## Sc2SbS (space group R3m)
DFT (r2SCAN) results
elastic constant (C11): 128 GPa
elastic constant (C12): 41.6 GPa
elastic constant (C13): 57.1 GPa
elastic constant (C33): 168 GPa
elastic constant (C44): 59.6 GPa
elastic constant (C14): -3.1 GPa

## Sc7In3 (space group Immm)
DFT (r2SCAN) results
elastic constant (C44): 29.7 GPa
elastic constant (C55): 46.4 GPa
elastic constant (C66): 48.6 GPa

## zircon ScVO₄
DFT (r2SCAN) results
elastic constant (C11): 275 GPa
elastic constant (C12): 88.2 GPa
elastic constant (C13): 112 GPa
elastic constant (C33): 316 GPa
elastic constant (C44): 26.3 GPa
elastic constant (C66): 35.7 GPa

## Pd₃Sn₄ (space group C2/m)
DFT (r2SCAN) results
elastic constant (C11): 167 GPa
elastic constant (C12): 81.4 GPa
elastic constant (C13): 71.1 GPa
elastic constant (C22): 140 GPa
elastic constant (C23): 88.9 GPa
elastic constant (C33): 153 GPa

## CaNbAl₁₁ (space group C2/m)
DFT (r2SCAN) results
elastic constant (C44): 67.3 GPa
elastic constant (C55): 43.0 GPa
elastic constant (C66): 55.1 GPa
elastic constant (C15): -0.3 GPa
elastic constant (C25): 2.8 GPa
elastic constant (C35): 0.4 GPa

## Y₄CoPt₃ (space group Pmm2)
DFT (r2SCAN) results
elastic constant (C44): 38.6 GPa
elastic constant (C55): 28.1 GPa
elastic constant (C66): 37.4 GPa

## HfPd₅Ag₂ (space group I4/mmm)
DFT (r2SCAN) results
elastic constant (C11): 219 GPa
elastic constant (C12): 121 GPa
elastic constant (C13): 137 GPa
elastic constant (C33): 197 GPa
elastic constant (C44): 78.9 GPa
elastic constant (C66): 73.3 GPa

## In₆Se₇ (space group P2₁/m)
r2SCAN+rVV10 results
elastic constant (C46): 0.7 GPa

## HoCoSn (space group Pnma)
DFT (r2SCAN) results
elastic constant (C11): 131 GPa
elastic constant (C12): 44.4 GPa
elastic constant (C13): 51.0 GPa
elastic constant (C22): 173 GPa
elastic constant (C23): 56.0 GPa
elastic constant (C33): 116 GPa

## SrYAgTe₃ (space group P2₁/m)
r2SCAN+rVV10 results
elastic constant (C11): 47.7 GPa
elastic constant (C12): 24.3 GPa
elastic constant (C13): 34.0 GPa
elastic constant (C22): 83.6 GPa
elastic constant (C23): 27.6 GPa
elastic constant (C33): 60.4 GPa

## NbCoIr₂ (space group Amm2)
DFT (r2SCAN) results
elastic constant (C11): 529 GPa
elastic constant (C12): 160 GPa
elastic constant (C13): 151 GPa
elastic constant (C22): 490 GPa
elastic constant (C23): 190 GPa
elastic constant (C33): 500 GPa

## Zr₂Ag₃In₃ (space group Pmmm)
DFT (r2SCAN) results
elastic constant (C44): 52.9 GPa
elastic constant (C55): 68.5 GPa
elastic constant (C66): 44.5 GPa

## jadeite (NaAlSi₂O₆) (space group C2/c)
DFT (r2SCAN) results
elastic constant (C11): 255 GPa
elastic constant (C12): 79.1 GPa
elastic constant (C13): 64.2 GPa
elastic constant (C22): 258 GPa
elastic constant (C23): 85.8 GPa
elastic constant (C33): 302 GPa

## CaMn(SO4)2 (space group P-3m1)
r2SCAN+U results
elastic constant (C11): 145 GPa
elastic constant (C12): 73.9 GPa
elastic constant (C13): 49.3 GPa
elastic constant (C33): 105 GPa
elastic constant (C44): 30.1 GPa
elastic constant (C14): 16.9 GPa

## fluorite-type AuGa₂
DFT (r2SCAN) results
elastic constant (C11): 105 GPa
elastic constant (C12): 80.3 GPa
elastic constant (C44): 25.3 GPa

## Sc₃CoBi (space group P2₁/m)
DFT (r2SCAN) results
elastic constant (C44): 39.5 GPa
elastic constant (C55): 33.8 GPa
elastic constant (C66): 38.6 GPa
elastic constant (C15): -10.4 GPa
elastic constant (C25): 3.6 GPa
elastic constant (C35): -9.1 GPa